Simulation summary

At the r2SCAN meta-GGA level, LaNiIn5 in P4/mmm shows a reflectance (450 nm) of 63 %, a reflectance (550 nm) of 65 %, a reflectance (633 nm) of 65 % and a reflectance (650 nm) of 65 %.

According to r2SCAN meta-GGA, La2Cu3Zn4Al in P-4m2 has a reflectance (450 nm) of 58 %, a reflectance (550 nm) of 55 %, a reflectance (633 nm) of 58 % and a reflectance (650 nm) of 60 %.

At the r2SCAN meta-GGA level, Ir2HfSi in Cmcm shows a reflectance (450 nm) of 47 %, a reflectance (550 nm) of 50 %, a reflectance (633 nm) of 44 % and a reflectance (650 nm) of 44 %.

According to r2SCAN+rVV10, Sc2SbTe in R3m has a reflectance (450 nm) of 38 %, a reflectance (550 nm) of 42 %, a reflectance (633 nm) of 39 % and a reflectance (650 nm) of 38 %.

At the r2SCAN+rVV10 level, AgRhTe4 in P2/m shows a reflectance (450 nm) of 54 %, a reflectance (550 nm) of 57 %, a reflectance (633 nm) of 59 % and a reflectance (650 nm) of 59 %.

At the r2SCAN meta-GGA level, MgIn19 in P4/mmm shows a reflectance (450 nm) of 91 %, a reflectance (550 nm) of 90 %, a reflectance (633 nm) of 90 % and a reflectance (650 nm) of 90 %.

According to r2SCAN+rVV10, AgSn2Te4 in R-3m has a reflectance (450 nm) of 44 %, a reflectance (550 nm) of 38 %, a reflectance (633 nm) of 42 % and a reflectance (650 nm) of 43 %.

According to r2SCAN meta-GGA, Ni12InSb3 in P4/mmm has a reflectance (450 nm) of 48 %, a reflectance (550 nm) of 60 %, a reflectance (633 nm) of 67 % and a reflectance (650 nm) of 68 %.

According to r2SCAN meta-GGA, MgAl in Cmcm has a reflectance (450 nm) of 84 %, a reflectance (550 nm) of 84 %, a reflectance (633 nm) of 84 % and a reflectance (650 nm) of 84 %.

According to r2SCAN meta-GGA, DyCu3Ga2 in P6/mmm has a reflectance (450 nm) of 39 %, a reflectance (550 nm) of 52 %, a reflectance (633 nm) of 57 % and a reflectance (650 nm) of 58 %.

At the r2SCAN meta-GGA level, ScC in Pnma shows a reflectance (450 nm) of 27 %, a reflectance (550 nm) of 28 %, a reflectance (633 nm) of 30 % and a reflectance (650 nm) of 31 %.

According to r2SCAN meta-GGA, Sr2NiSn2 in C2/m has a reflectance (450 nm) of 39 %, a reflectance (550 nm) of 43 %, a reflectance (633 nm) of 49 % and a reflectance (650 nm) of 49 %.

At the r2SCAN+rVV10 level, BaPtAuSb2 in P2_1/m shows a reflectance (450 nm) of 45 %, a reflectance (550 nm) of 43 %, a reflectance (633 nm) of 44 % and a reflectance (650 nm) of 45 %.

At the r2SCAN meta-GGA level, ScAg2Al in Fm-3m shows a reflectance (450 nm) of 41 %, a reflectance (550 nm) of 42 %, a reflectance (633 nm) of 58 % and a reflectance (650 nm) of 59 %.

At the r2SCAN meta-GGA level, ScFe4P2 in P4_2/mnm shows a reflectance (450 nm) of 50 %, a reflectance (550 nm) of 47 %, a reflectance (633 nm) of 53 % and a reflectance (650 nm) of 54 %.

At the r2SCAN meta-GGA level, La2CoCuZn in P2_1/m shows a reflectance (450 nm) of 57 %, a reflectance (550 nm) of 62 %, a reflectance (633 nm) of 61 % and a reflectance (650 nm) of 61 %.

At the r2SCAN meta-GGA level, TaVPd in P4/nmm shows a reflectance (450 nm) of 57 %, a reflectance (550 nm) of 57 %, a reflectance (633 nm) of 58 % and a reflectance (650 nm) of 57 %.

At the r2SCAN meta-GGA level, MgHf2Au6 in C2/m shows a reflectance (450 nm) of 48 %, a reflectance (550 nm) of 47 %, a reflectance (633 nm) of 47 % and a reflectance (650 nm) of 47 %.

At the r2SCAN meta-GGA level, CaPt in P63/mmc shows a reflectance (450 nm) of 36 %, a reflectance (550 nm) of 30 %, a reflectance (633 nm) of 40 % and a reflectance (650 nm) of 42 %.

At the r2SCAN meta-GGA level, Y3Pd2Ge3 in Cmcm shows a reflectance (450 nm) of 44 %, a reflectance (550 nm) of 44 %, a reflectance (633 nm) of 48 % and a reflectance (650 nm) of 48 %.

According to r2SCAN meta-GGA, Sr2MgAl3 in R-3m has a reflectance (450 nm) of 58 %, a reflectance (550 nm) of 59 %, a reflectance (633 nm) of 64 % and a reflectance (650 nm) of 64 %.

According to r2SCAN meta-GGA, SrLa2Mg9 in R-3m has a reflectance (450 nm) of 66 %, a reflectance (550 nm) of 63 %, a reflectance (633 nm) of 70 % and a reflectance (650 nm) of 70 %.

According to r2SCAN meta-GGA, LaNiPdSi2 in I-4m2 has a reflectance (450 nm) of 43 %, a reflectance (550 nm) of 40 %, a reflectance (633 nm) of 42 % and a reflectance (650 nm) of 44 %.

According to r2SCAN meta-GGA, Y2Ni2Zn in Immm has a reflectance (450 nm) of 56 %, a reflectance (550 nm) of 55 %, a reflectance (633 nm) of 54 % and a reflectance (650 nm) of 55 %.

According to r2SCAN meta-GGA, TiPd4Al5 in P4/mmm has a reflectance (450 nm) of 37 %, a reflectance (550 nm) of 59 %, a reflectance (633 nm) of 62 % and a reflectance (650 nm) of 63 %.

At the r2SCAN meta-GGA level, LaSc2Fe in P4/mmm shows a reflectance (450 nm) of 55 %, a reflectance (550 nm) of 59 %, a reflectance (633 nm) of 61 % and a reflectance (650 nm) of 61 %.

At the r2SCAN meta-GGA level, HfZrCSb in P-3m1 shows a reflectance (450 nm) of 44 %, a reflectance (550 nm) of 52 %, a reflectance (633 nm) of 59 % and a reflectance (650 nm) of 59 %.

According to r2SCAN meta-GGA, Ta4Nb5Rh in P4/mmm has a reflectance (450 nm) of 49 %, a reflectance (550 nm) of 60 %, a reflectance (633 nm) of 67 % and a reflectance (650 nm) of 68 %.

At the r2SCAN meta-GGA level, ScMgRhCu in F-43m shows a reflectance (450 nm) of 42 %, a reflectance (550 nm) of 42 %, a reflectance (633 nm) of 58 % and a reflectance (650 nm) of 61 %.

At the r2SCAN meta-GGA level, La3Au2Ga9 in Immm shows a reflectance (450 nm) of 60 %, a reflectance (550 nm) of 61 %, a reflectance (633 nm) of 62 % and a reflectance (650 nm) of 61 %.

According to r2SCAN meta-GGA, Tb3Ir3Ga8 in Immm has a reflectance (450 nm) of 48 %, a reflectance (550 nm) of 51 %, a reflectance (633 nm) of 50 % and a reflectance (650 nm) of 50 %.

At the r2SCAN meta-GGA level, LaSc5In6 in Immm shows a reflectance (450 nm) of 57 %, a reflectance (550 nm) of 56 %, a reflectance (633 nm) of 57 % and a reflectance (650 nm) of 58 %.